## Si dangling bond (backed by two O and one Si) with added S near the interface of SiO2 on Si(110), 1.4 Å deep in a-SiO2, measured from interface 1
hybrid DFT (HSE06) results
remark: one site in one model; a metastable level; a lower structure may be missing; the passivant also bonds to other atoms; this method missed its lab check
transition level above valence band of Si (+1/0): 0.39 eV